HSE06 on r²SCAN geometries gives an In atom (bonded to 6 O; 3.12 Å from the defect) at interstitial H (charge +1; as a hydroxyl; nearest metals Ga at 2.5 Å, Ga at 2.5 Å, In at 2.7 Å, In at 2.7 Å and In at 3.0 Å) in amorphous InGaZnO4 (cooled at 3 K/ps) (remark: such values missed their lab check, which had only other elements; a learned potential made the glass) a nuclear quadrupole interaction constant C_Q(¹¹⁵In) of 293 MHz.
harmonic transition-state theory on rev-vdW-DF2 gives CH3C(N)NCH2O* → CH3C(N)NCHO* + H* on Cu(111) (remark: this method missed its lab check on barriers) a lg(k_fwd/s⁻¹) at 200 °C of 6.6, a lg(k_fwd/s⁻¹) at 300 °C of 7.8, a lg(k_fwd/s⁻¹) at 400 °C of 8.6 and a lg(k_rev/s⁻¹) at 300 °C, site-normalised, unit coverages of 2.8.
r²SCAN+rVV10 on rescaled rev-vdW-DF2 geometries gives atomic oxygen adsorbed on the Co–Si-terminated (100) surface of CoSi (1.3 O atoms/nm², most stable site) (remark: the same calculation in rev-vdW-DF2 missed its lab check on pure metals; the slab may have a lower magnetic state; the clean slab may be magnetic) a formation energy of adsorbed O from H2O(g) with H2(g) as by-product (negative means exothermic) of -0.49 eV.
LAK on r²SCAN geometries predicts that an O atom (bonded to 1 In, 1 Ga and 1 Zn; 2.76 Å from the defect) at interstitial H (charge +1; as a hydroxyl; nearest metals Zn at 2.4 Å, Zn at 2.4 Å, In at 2.7 Å, In at 3.4 Å and Ga at 3.5 Å) in amorphous InGaZnO_x (In/Ga/Zn molar ratio 2/2/1) (remark: such values missed their lab check; a learned potential made the glass) has an electric quadrupole coupling constant C_Q of the O-17 nucleus of 4.54 MHz.
PBEsol ΔSCF on r²SCAN+rVV10 geometries gives an N atom (bonded to 2 C and Si, and to Si of the surface) of intact adsorbed SiMe3(NMe2) on F–Si(100)(2×1) with one Si–F bond per dimer atom (coverage 0.85 per nm²) (remark: not checked against measurements) a ΔBE(N 1s) vs. N bonded to 2 C and 1 Si in Me3SiNMe2(g) of 2.30 eV.
r²SCAN with semicore states gives an O atom (bonded to 2 In, 1 Ga and 1 Zn at 1.84 to 2.61 Å) in amorphous InGaZnO_x (In/Ga/Zn molar ratio 4/2/3) (defect-free, quenched sample 2) (remark: such values missed their lab check; a learned potential made the glass) an electric quadrupole coupling constant C_Q of the O-17 nucleus of 3.77 MHz.
r²SCAN gives the symmetric Σ13(431)[-111] tilt boundary in an fcc silver bicrystal (remark: this method missed its lab check) a grain boundary energy of 0.538 J/m² and an interface excess volume per area of 0.35 Å.
HSE06 gives Cr on Hf's site in monoclinic HfO2 in P21/c (charge -1, spin 3/2, about C1 symmetry, nucleus: O with 1 Cr at 1.92 Å and 2 Hf at 2.02 to 2.11 Å, 1.92 Å from the atom with the most spin) a ¹⁷O A_iso of 3.54 MHz, a ¹⁷O anisotropic HFCC A_aniso (A∥ = A_iso + 2A_aniso) of 1.83 MHz, an electric quadrupole interaction constant eQV_zz/h of O-17 of -2.16 MHz, an EFG asymmetry parameter η of 0.48, a Voronoi spin population of the atom of 0.025 electrons and a net s-electron spin within the atom's projector augmented-wave sphere of -0.001 electrons.
CCSD(T)//ωB97X-D3(BJ) predicts that the gas-phase dissociative ionization e⁻ + AlH3(NCMe) → AlH3 + MeCN⁺ + 2 e⁻ (NCMe: acetonitrile) (remark: not checked against measurements) has a reaction threshold energy from thermochemistry at 0 K of 13.00 eV.
r²SCAN+rVV10 predicts that the etch step (*O)2SiF2 + H2S(g) → (*O)SiF2(SH) + *OH (H2S breaking the Si-O back bond) on OH-terminated α-quartz SiO2(0001) (geminal silanols, 9.7 OH/nm²) (1.44 nm² cell) (remark: this method missed its lab check on barriers; a higher saddle may lie on the way) has an activation energy from the adsorbed state of 2.02 eV, a TS energy relative to isolated reactants of 1.51 eV and a reverse activation energy of 1.14 eV.
rev-vdW-DF2 gives the reaction PFO* → PF* + O* on Ru(0001) (remark: this method missed its lab check) a transition-state energy relative to the adsorbed reactant of 0.96 eV.
r²SCAN gives Co at an interstitial site (Co_i) in periclase (magnesium oxide) a QTAIM charge of the Co atom with the defect in the +3 charge state of 1.21 e, a QTAIM charge of the Co atom with the defect in the +2 charge state of 0.91 e, a QTAIM charge of the Co atom with the defect in the +1 charge state of 0.41 e, a QTAIM charge of the Co atom with the defect in the 0 charge state of -0.20 e and a QTAIM charge of the Co atom with the defect in the -1 charge state of -0.79 e.